DFT results

ScTaTiFe3 [I4/mmm] by LDA (remark: doubtful: it includes the strain energy of another functional's geometry) => excess enthalpy over a mechanical mixture of P4/mmm ScTi2Fe3 and P4/mmm ScTa2Fe3 -38.19 meV per atom